compound & space group & case & theory & remark & result \\
\hline
Ga-Zn-O in the amorphous phase (Ga:Zn at. ratio 1:1) & - & nearest metal to an H on metal at interstitial H (charge -1) & r2SCAN meta-GGA & such values missed their lab check; a learned potential made the glass; some sites include a lasting rearrangement of the glass; most sites probably have a lower form & arithmetic mean of the unsigned ⁶⁷Zn quadrupole couplings C_Q (eQV_zz/h) at 6 such zinc sites 25.8 MHz; minimum absolute nuclear quadrupole coupling constant C_Q of zinc-67 among 6 sites where that atom is zinc 18.9 MHz; greatest magnitude of C_Q = e²qQ/h for ⁶⁷Zn among 6 sites where the species is Zn 33.4 MHz; site-to-site variation in the absolute ⁶⁷Zn quadrupole coupling constant C_Q (1σ, 6 zinc sites) 5.0 MHz \\
gaseous RhCp(C2H4) & - & name: (cyclopentadienyl)(ethylene)rhodium & PBE0-D3(BJ)//ωB97X-D3(BJ) & not checked against measurements & IP_vert 6.87 eV; AIE 6.57 eV; vertical electron affinity 0.59 eV; electron affinity E(optimized neutral) − E(optimized anion) 1.00 eV; anion vertical detachment energy 1.39 eV \\
cubic Y$_2$O$_3$ & - & Y-site Sn, on the 8a site with 6 O neighbours at a mean 2.28 Å & DD-RSH-CAM & the host's gap may be too wide; this method missed its lab check & (+1/-1) CTL above the VBM 5.17 eV; (+1/-1) CTL below the CBM 1.91 eV \\
monoclinic ZrO$_2$(-111) with 4.5 bridging OH nm⁻² & - & etch step *Zr + *OH + HF(g) + HF(g) → *Zr-F + HF(g) + H2O(g) (HF turning OH into H2O, with a second HF as the proton's relay), 1.33 nm² cell & HSE06-D3(BJ)//r2SCAN+rVV10 & not checked against measurements; no saddle was found; the barrier from the intact adsorbed state is unknown & highest overall barrier between any state and a later state, with the desorption step counted 1.89 eV \\
amorphous SiO2 with 4.1 OH per nm² & - & RuO4 adsorbed on a full inhibitor layer of HCOOH (bound by HCOOH + OH* → CHO2* + H2O; 4.1 per nm²), 1.45 nm² cell & ωB97M-V//r2SCAN+rVV10 & not checked against measurements; one patch of a glass that a learned potential made; the slab has a lower form & adsorption energy of the intact molecule, negative when bound -0.68 eV \\
SiH3 adsorbed on bare Ir(111) & - & coverage 0.98 per nm², reacted: split into SiH (on Ir) and 2 × H (on Ir), 2 Si-H bonds opened & vdW-DF2 & the same calculation in r2SCAN+rVV10 missed its lab check; other products may be lower & energy of reactive adsorption from the gas phase, negative for exothermic adsorption -3.39 eV \\
Nb$_3$AsTe$_3$ & No. 176 & r2SCAN structure & r2SCAN+SOC & - & average carrier speed at the Fermi level 2.71 ×10⁵ m/s \\
[Pb(C$_2$H$_2$N$_3$)(H$_2$O)$_3$]+ in aqueous media & - & distorted seesaw, singlet, ligand bound by 1 ring N; ligand, in any protonation state: 1,2,4-triazole & ωB97M-V/SMD//B3LYP-D4 with no outer waters & - & IAO-derived charge on the lead atom 1.33 e; intrinsic atomic orbital charge on the 1,2,4-triazole ligand -0.61 e; average IAO charge per water ligand 0.09 e; highest IAO charge on any H atom 0.426 e \\
TiO$_2$ in its rutile form & - & (101) film at -0.5% biaxial strain, space group P21/c, the ideal rutile cell's axes & DFT (PBEsol) & the same calculation in PBEsol on the r2SCAN+rVV10 structure missed its lab check; its symmetry isn't settled & optical dielectric constant along the a axis 7.39; high-frequency relative permittivity ε$_∞$ in the b direction 7.38; optical permittivity ε$_∞$ along c 8.82 \\
In-Ga-O in the amorphous phase (In:Ga at. ratio 2:1) & - & Ga atom (neighbours O at 1.81, 1.83, 1.85 and 1.88 Å; nearest metal In at 3.20 Å; 3.94 Å from the defect) at an O vacancy (charge +2; the missing O was bonded to 3 In and 1 Ga; nearest metals Ga at 2.1 Å, In at 2.4 Å, In at 2.6 Å, Ga at 3.2 Å and In at 3.3 Å) & r2SCAN meta-GGA & not checked against measurements; a learned potential made the glass; without the cell's charged background, about 0.2 eV higher per unit of positive charge; with the core hole its sign may differ & initial-state Ga 1s core-level binding energy shift relative to the Ga average in the defect-free film -0.19 eV; ΔE$_B$(Ga 1s, initial state) with respect to the same site in the defect-free cell -0.43 eV \\
MoCl$_5$ + (CH$_3$)$_3$CNH$_2$ → Mo((CH$_3$)$_3$CNH)Cl$_4$ + HCl (protonolysis, gas phase) & - & - & transition-state theory with Eckart tunneling on ωB97M-V//ωB97X-D3(BJ) & this method missed its lab check on rates & log10 of the per-collision reaction probability at 100 °C in the high-pressure limit -8.7; log10 of the per-collision reaction probability at 200 °C in the high-pressure limit -8.2; log10 of the per-collision reaction probability at 300 °C in the high-pressure limit -7.9; log10 of the per-collision reaction probability at 400 °C in the high-pressure limit -7.6 \\
amorphous Ga2O3 & - & Ga atom (bonded to 4 O at 1.83 to 1.94 Å), defect-free, quenched sample 3 & HSE06 on r2SCAN geometries & such values missed their lab check; a learned potential made the glass & quadrupole interaction constant C_Q of the ⁷¹Ga nucleus 21.4 MHz \\
NiCl$_2$ in its bulk form & R-3m & etch reaction NiCl2(s) + 2 NMe3(g) → NiCl2(NMe3)2(g) & RPBE//r2SCAN+rVV10 & only r2SCAN+rVV10 has a lab check's verdict & total reaction energy per atom removed -0.26 eV \\
breaking of the Si-O bond in a cluster model of SiO$_2$, Si(OH)$_2$F-OSi(OH)$_3$, by aqueous H$_2$O$_2$ along a pathway that preserves the latter's O-O bond & - & 3 further explicit waters, etchant at 1 mol/L, associative path & ωB97M-V/C-PCM//B3LYP-D4 & this method missed its lab check; the change with temperature is unreliable & common logarithm of the transition-state theory (TST) rate per bond per second in 1 molar etchant at 80 °C 0.2 \\
ionizing electron–MoCl$_4$(NH$_2$) collision producing MoCl$_4$ + NH$_2$⁺ + 2e in the gas phase & - & - & ωB97M-V//ωB97X-D3(BJ) & not checked against measurements & reaction threshold energy from thermochemistry at 0 K 13.15 eV \\
F-doped Nb(110) (one substitutional dopant, site 2.2 Å below the surface) & - & F relaxes off the site & r2SCAN+rVV10 on rescaled rev-vdW-DF2 geometries & the same calculation in rev-vdW-DF2 missed its lab check on pure metals & incorporation energy of F in place of Nb (F supplied by gaseous HF minus ½ H$_2$, displaced atom going to crystalline Nb) 1.79 eV; solute segregation energy (zero at the corresponding site 4.6 Å deep, negative where this site is more stable) 0.19 eV \\
clean (0001) surface of the β polymorph of Si$_3$N$_4$ & - & band of the N-C stretch of CH2 bonded to C and N (mixed with the rock of CH3 bonded to N; rock of CH3 bonded to C; the 2nd highest in wavenumber of 3 such; 2 modes per cell) at the reacting site after the step Hf(NEtMe)4 → Hf(NEtMe)3* + NEtMe*, 1.5 nm² cell & DFT (PBEsol) & not checked against measurements; the product may have lower forms; rough, from few k-points & integrated IR absorption intensity per cell, summed over both in-plane polarisations 53 km/mol \\
clean (110) facet of Mo & - & butyl(dimethylamino)dimethylsilane adsorbed, 1.12 nm² cell, gas at 10 Pa & transition-state theory on rev-vdW-DF2//r2SCAN+rVV10 & this method missed its lab check on desorption; crowded by its periodic images & log10 of the equilibrium fractional coverage by the intact molecule at 250 °C, ignoring reactions -2.5 \\
wurtzite AlN doped with Sc (25% of all cation sites), with the dopants filling adjacent c-planes in sequence & - & stress-free, Al36Sc12N48 cell, single domain & DFT (PBEsol) & - & C$_{11}$ 316 GPa; C$_{12}$ 121 GPa; C$_{13}$ 119 GPa; C$_{33}$ 284 GPa; C$_{44}$ 64 GPa \\
gaseous AlC4Cl2H10N in the saturated vapor over solid Al2(NHtBu)2Cl4 & - & molecular crystal, space group P21/c, 2 formula units per primitive cell, hypothetical packing copied from the Ga analogue & r2SCAN+rVV10//rev-vdW-DF2 & the same calculation in rev-vdW-DF2 missed its lab check on differences between like compounds; melting and decomposition are ignored; a very soft mode may overstate the entropy and pressure & mol. frac. at temp. where VP is 1 Torr 8.4e-12 \\
the reaction RhCl(PF3)2* → RhCl(PF3)* + PF3* on Rh(111) precovered with 2.5 Cl per nm² & - & 1.57 nm² cell & optB88-vdW//rev-vdW-DF2 & the same calculation in rev-vdW-DF2 missed its lab check on clean surfaces' barriers; no saddle, as the path falls straight to the products & energy of the highest point on the proposed path relative to the gas-phase reactant -3.42 eV \\
Pca2₁ Hf$_{0.5}$Zr$_{0.5}$O$_2$ & - & (011) film at +3% biaxial strain, one quasi-random Hf16Zr16O64 cell, single domain, axis 1 the long one and 3 along the polarization as counted from fluorite & r2SCAN+rVV10 & not checked against measurements & C$_{11}$ 190 GPa; C$_{22}$ 347 GPa; C$_{33}$ 349 GPa; C$_{23}$ 99 GPa; C$_{13}$ 33 GPa; C$_{12}$ 64 GPa \\
bare Cu(111) & - & reaction Hf(NMe2)4 → C8H23HfN4* + H* (by C-H scission; Hf(NMe2)4 = tetrakis(dimethylamido)hafnium) at a full inhibitor layer of butylphosphonic acid (bound by BuPO3H2 → PC4H10O3* + ½ H2; 5.4 per nm²), 1.48 nm² cell, gas at 10 Pa & transition-state theory on rev-vdW-DF2//r2SCAN+rVV10 & not checked against measurements; a surface atom is drawn up, over an unknown barrier; from a constrained structure, not a true saddle; the final products' energy is unknown; with estimated vibrations & lg(r$_{net}$ / s⁻¹) per site, competing pathways excluded, T = 150 °C -43.2; lg(r$_{net}$ / s⁻¹) per site, competing pathways excluded, T = 250 °C -36.0; lg(r$_{net}$ / s⁻¹) per site, competing pathways excluded, T = 350 °C -31.1 \\
AlN & No. 186 & ordered substitutional alloy with Ga occupying 1/8 of the Al sites, wurtzite structure, neutral Al7GaN8 cell of symmetry P3m1, in tension along [0001], other stresses relaxed & r2SCAN meta-GGA & - & volumetric strain at a tensile strain of 15% 12.1 %; volumetric strain at a tensile strain of 16.2% 13.5 %; volumetric strain at a tensile strain of 17.5% 14.9 % \\